{"formula": "Mg2AsH", "sg": "R-3m", "xc": "HSE06", "volume [Å³ per atom]": 16}
{"formula": "TlCdInI3Br3", "sg": "P1", "xc": "optB88-vdW", "formation energy [eV per atom]": -1.0}
{"formula": "Cu6SnWSe4S4", "sg": "Imm2", "case": "+0.8% (010) biaxial strain", "xc": "HSE06", "calculated smallest direct gap [eV]": 1.370, "energy relative to the unstrained cell [meV/atom]": 0.770, "mean in-plane stress, positive in tension [GPa]": 0.712}
{"formula": "MoPd2", "sg": "Immm", "xc": "PBEsol", "bulk modulus [GPa]": 253}
{"formula": "NaAsSe3", "sg": "C2/m", "xc": "PBEsol", "formation energy [eV per atom]": -0.3}
{"formula": "In4Al2NSbAs4", "sg": "Pm", "case": "ε_[100] = +0.5%, uniaxial", "xc": "PBEsol", "calculated band gap [eV]": 0.0}
{"formula": "InN", "sg": "P-6m2", "xc": "LDA", "density of states within about 0.2 eV of the Fermi level [states/eV per atom]": 0.179, "mean Fermi velocity [10⁵ m/s]": 3.938}
{"formula": "Ca2RhNiZn", "sg": "Cm", "xc": "r²SCAN", "calculated band gap [eV]": 0.0}
{"formula": "Cd3Zn2STe4", "sg": "Cm", "xc": "LDA", "electron effective mass [electron masses]": 0.06}
{"formula": "Cs3AuI2", "sg": "I4/mmm", "xc": "N12", "elastic Debye temperature [K]": 85.22}
{"formula": "Sn3Te2Se", "sg": "P-3m1", "xc": "r²SCAN", "lowest optical phonon at the zone centre (negative if imaginary) [cm⁻¹]": -50.56}
{"formula": "NbMo", "sg": "C2/m", "xc": "MACE-MPA-0 (machine-learned potential)", "shear modulus (Hill average) [GPa]": 71.86, "Young's modulus (Hill average) [GPa]": 196.5, "Poisson's ratio (Hill average)": 0.367, "longitudinal speed of sound in a polycrystal [km/s]": 6.065, "transverse speed of sound in a polycrystal [km/s]": 2.776, "elastic Debye temperature [K]": 363.6, "measured": "Nb0.5Mo0.5 (alloy, bcc, Im-3m): Debye temperature = 380 K (calorimetric)"}
{"formula": "MgC2", "sg": "P42/mnm", "case": "(001) plane strained biaxially by +1%, remaining dimensions unchanged", "xc": "HSE06", "calculated smallest direct gap [eV]": 4.089}
{"formula": "Ag2ZnPbS4", "sg": "I-4", "case": "-1% (001) biaxial strain", "xc": "r²SCAN", "lowest optical phonon at the zone centre (negative if imaginary) [cm⁻¹]": 30.39}
{"formula": "B7P2Bi3Sb2", "sg": "R3m", "case": "at 2.5 GPa", "xc": "SevenNet-l3i5 (machine-learned potential)", "volume [Å³ per atom]": 17}
{"formula": "AlB2-type CrB2", "case": "+0.75% shear deformation between [1-100] and [11-20]", "xc": "PBEsol", "magnetic moment [μB per atom]": 0.2}